Calculated properties

r²SCAN+rVV10 run on F8 Ta1 Y1 (Pc, no. 7) finished: heat of formation = -3.9 eV/atom
r²SCAN+rVV10 run on Al1 La1 S5 Si1 (P21/c, no. 14) finished: heat of formation = -1.5 eV/atom
DFT (r2SCAN) run on Co1 S6 Zr3 (Cm, no. 8) finished: computed energy band gap = 0.1 eV
hybrid DFT (HSE06) run on B2 K3 Nb2 O12 Os1 (Pmm2, no. 25) finished: computed energy band gap = 2.1 eV
DFT (r2SCAN) run on C2 Mo1 Ta2 (P4mm, no. 99) finished: calculated density = 13.09 g/cm^3, signed distance to the hull of all other phases (positive above) = 107 meV per atom, cohesive energy = 7.81 eV/atom, density of states at the Fermi level = 0.29 per eV per atom
r²SCANh run on bixbyite In2O3 (Ia-3) finished: heat of formation = -1.9 eV/atom; vs measured: formation enthalpy = -930.9 kJ/mol (298 K)
DFT (r2SCAN) run on Mo2 Nd1 O7 (Pnma, no. 62), (100) facet finished: work function φ = 6.4 eV
HSE06+D3 run on BCNF4 (Pnma) finished: volume = 13 Å³ per atom
DFT (r2SCAN) run on Ga2 Ge1 O5 (C2/m, no. 12) finished: volume = 12 Å³ per atom
r²SCAN+rVV10 run on Au1 F3 Mn1 Sr2 Te2 (R-3m, no. 166) finished: calculated density = 6.18 g/cm^3, signed distance to the hull of all other phases (positive above) = 94 meV per atom, cohesive energy = 4.50 eV/atom
DFT (r2SCAN) run on Nd1 Ta2 Zr3 (C2/m, no. 12) (remark: 4f moments left out) finished: magnetic moment = 0.0 Bohr magnetons per atom
r²SCAN+U run on Cu2 O6 Se1 (P-1, no. 2) finished: heat of formation = -0.7 eV/atom
hybrid DFT (HSE06) run on Cs2Fe2HfO3(PO4)2 (P321) finished: heat of formation = -2.4 eV/atom
DFT (r2SCAN) run on Li1 Nb4 O5 (Pmmn, no. 59), non-spin-polarized finished: heat of formation = -2.2 eV/atom
DFT (r2SCAN) run on Cu1 F8 Ni1 (C2/m, no. 12) (remark: the magnetic order is undecided) finished: largest atom-resolved magnetic moment = 0.33 μB, saturation magnetic polarisation Js = 0.10 T, abs(P(EF)) = 99 %, energy change from FM to the most stable non-FM ordering = 0.0 meV per magnetic atom
DFT (r2SCAN) run on PdSc2O4 (Immm) finished: volume = 13 Å³ per atom
r²SCAN+rVV10 run on In2 O7 W1 (Pna21, no. 33) finished: volume = 12 Å³ per atom
DFT (r2SCAN) run on hexagonal Mn3Ge (P63/mmc, no. 194) finished: magnetic moment = 0.7 Bohr magnetons per atom; vs measured: Mn3Ge (D0_22, I4/mmm): saturation moment per atom = 0.23 μB (298 K, composition Mn3.4Ge)
r²SCAN+rVV10 run on La2PdS5 (Pc) finished: computed energy band gap = 0.2 eV
DFT (r2SCAN) run on V4Si (R-3) finished: calculated density = 5.98 g/cm^3, signed distance to the hull of all other phases (positive above) = 0 meV per atom, cohesive energy = 5.09 eV/atom, density of states at the Fermi level = 1.27 per eV per atom
DFT (r2SCAN) run on In2 N3 Y1 (Pnnm, no. 58) finished: heat of formation = -0.5 eV/atom
r²SCAN+rVV10 run on Sn3SbAs (P-3m1) finished: magnetic moment = 0.0 Bohr magnetons per atom
DFT-PBEsol run on Fe4 Ru2 Sb3 Sc2 Zr1 (I4/mmm, no. 139) finished: calculated density = 9.09 g/cm^3, signed distance to the hull of all other phases (positive above) = 142 meV per atom, density of states at the Fermi level = 0.42 per eV per atom
derived from r²SCAN and from the RPA on the volume (on r²SCAN's orbitals) run on C1 Ca2 Cl2 N2 (C2/m, no. 12) finished: relative shrinkage in the random-phase approximation (RPA) = 1.0 %
DFT (r2SCAN) run on C1 Mn1 V1 (Pna21, no. 33) finished: volume = 11 Å³ per atom
r²SCAN+U run on Sr2NiO3 (Immm) finished: magnetic moment = 0.0 Bohr magnetons per atom
the RPA on formation and cohesion (on r²SCAN's orbitals) run on Ba3 F4 P2 (C222, no. 21) finished: E_f (RPA) = -3.02 eV/atom, cohesive energy in the random-phase approximation = 4.68 eV/atom
r²SCAN+rVV10 run on Mg1 Mn2 Te3 (I-4m2, no. 119) finished: calculated density = 4.51 g/cm^3, signed distance to the hull of all other phases (positive above) = 23 meV per atom, cohesive energy = 3.41 eV/atom
r²SCAN+rVV10 run on As5 Ru1 Si2 Sn1 (Pca21, no. 29) finished: heat of formation = -0.2 eV/atom
r²SCAN+U run on Cr1 Fe2 O6 Ru1 (R3, no. 146) finished: heat of formation = -1.7 eV/atom
DFT (r2SCAN) run on aluminum phosphate (P32, no. 145) finished: computed min. direct gap = 6.08 eV
r²SCAN+DMFT at 600 K with U = 6.6 eV, J = 0.88 eV and a fixed double counting, paramagnetic run on WMnIr2 (Pmm2), u: 6.6, j: 0.88, double counting: fixed, bands: r2scan, kelvin: 600 finished: paramagnetic DMFT band gap = 0.0 eV, largest long-lived local moment along one axis in paramagnetic DMFT = 2.26 μB, largest instantaneous local magnetic moment along one axis from DMFT = 2.92 μB